First-principles data

YScAu2Ga2 [P-3m1]
functional: DFT-r2SCAN
ρλ along the worst axis: 19.1 ×10⁻¹⁶ Ω m²

Rh3BiH [Pm-3m]
functional: DFT-r2SCAN
1s-projected electron count per H site in the occupied bands: 1.1
barycentre of the filled part of the H 1s band referenced to the Fermi energy: -7.80 eV